Simulation summary

SG4 run on Al4Ga3As4Sb3 (R3m) finished: hole mass (harmonic mean over directions) = 0.125 m_e
SCAN+rVV10 run on Zn2WMoN4 (P-6m2) finished: hole mass (harmonic mean over directions) = 0.715 m_e
r²SCAN run on ScInS2 (P63/mmc), -0.5% biaxial strain in the (10-10) plane finished: hole mass (harmonic mean over directions) = 0.293 m_e, energy relative to the unstrained cell = 0.405 meV/atom, mean in-plane stress, positive in tension = -0.581 GPa
rVV10 run on C6Br6 (P2_1/c) finished: hole mass (harmonic mean over directions) = 1.984 m_e
optB88-vdW run on SnPbS2 (Amm2), +1% biaxial strain in the (001) plane finished: hole mass (harmonic mean over directions) = 0.228 m_e
r²SCAN+D4 run on dry ice (CO2) (remark: doubtful) finished: hole mass (harmonic mean over directions) = 4.160 m_e
TASK run on AuCs2H5 (I4mm) (remark: doubtful) finished: hole mass (harmonic mean over directions) = 2.120 m_e
TASK run on Mg3Zn3S2Se4 (P3m1) finished: hole mass (harmonic mean over directions) = 0.539 m_e
r²SCAN run on NbLu2LiO6 (P2_1/c), +0.8% biaxial strain in the (010) plane (remark: doubtful) finished: hole mass (harmonic mean over directions) = 2.341 m_e
GLLB-SC run on beta-quartz SiO2, -0.8% uniaxial strain along [0001] (remark: doubtful) finished: hole mass (harmonic mean over directions) = 2.428 m_e
TASK run on BiAgRbCs (P2_1/m) finished: hole mass (harmonic mean over directions) = 2.951 m_e
r²SCAN run on AuScPbSe3 (P2_1/m) finished: hole mass (harmonic mean over directions) = 0.495 m_e
AK13 run on PtFeHf2Sb2 (I-42d), +2.4% biaxial strain in the (001) plane finished: hole mass (harmonic mean over directions) = 0.372 m_e
SOGGA run on Sn2Pb5Te7 (Immm) (remark: doubtful) finished: hole mass (harmonic mean over directions) = 0.083 m_e
PBEsol run on ZrNiO3 (R-3) (remark: doubtful) finished: hole mass (harmonic mean over directions) = 3.609 m_e
WC run on HfZrGe2O8 (P-42m) (remark: doubtful) finished: hole mass (harmonic mean over directions) = 1.550 m_e